Within transition-state theory on r2SCAN+rVV10 (no better than guessing on published processes), the initial uptake of bis(diethylamino)silane after the inhibitor (dimethylamino)trimethylsilane (100 Pa; a layer with a one-molecule gap in each cell wherever it stays) on bare W(110) versus amorphous Si3N4 with 4.3 NH2 and 4.3 NH per nm² (precursor at 10 Pa) (remark: this method missed its lab check on sticking probabilities; first steps on ideal surfaces, not a film's selectivity; one patch of a glass that a learned potential made; the slab has a lower form; this approach missed its lab check on selectivity; uptake on W(110) may be too high) is found to have a log10 of the uptake rate ratio of W(110) to Si3N4 at 150 °C of 13.0, a log10 of the uptake rate ratio of W(110) to Si3N4 at 250 °C of 11.9 and a log10 of the uptake rate ratio of W(110) to Si3N4 at 350 °C of 11.2.